Simulation summary

crystal & space group & case & method & net magnetization [μB per atom] & experiment \\
\hline
tetragonal ordered Cs$_{0.5}$Na$_{1.5}$VF$_6$ & No. 115 & - & r²SCAN & 0.11 & - \\
tetragonal ScMnBC & No. 99 & - & r²SCAN & 0.63 & - \\
ZrMoTi2O8 & C222 & - & revPBE & 0.16 & - \\
cubic RuRhNiAl & No. 216 & - & WC & 0.14 & - \\
L12 trinickel aluminide & - & - & revPBE & 0.14 & saturation moment per atom = 0.0575 μB (L12) \\
orthorhombic LiMnCO$_4$ & No. 62 & - & r²SCAN & 0.00 & - \\
monoclinic BiFeTa$_2$O$_8$ & No. 8 & -1% uniaxial strain along [010] & PBE+U & 0.42 & - \\
VSSe & P-6m2 & on the lattice of MoSSe & r²SCAN & 0.32 & - \\
V2HfMoSe8 & Cmmm, #65 & - & HSE06 & 0.33 & - \\
orthorhombic TiTaO$_4$ & No. 36 & at 5 GPa & r²SCAN & 0.17 & - \\
cubic GdCu & No. 221 & at 4 GPa & PBE & 3.56 & - \\
tetragonal Pt$_3$Fe & No. 123 & - & r²SCAN & 0.00 & Pt3Fe (disordered fcc, Fm-3m): saturation moment per atom = 1 μB (disordered by cold working, low temperature) \\
half-Heusler MnAuSb & - & on the lattice of MnPtSb & revPBE & 1.53 & - \\
Ti4WCN4 & P3m1 & - & PBEsol & 0.10 & - \\
monoclinic Ca$_2$CoAs$_2$O$_8$ & No. 12 & - & r²SCAN & 0.00 & - \\
tetragonal Cr$_2$ZrCN$_2$ & No. 107 & -2.4% biaxial strain in the (001) plane & WC & 0.73 & - \\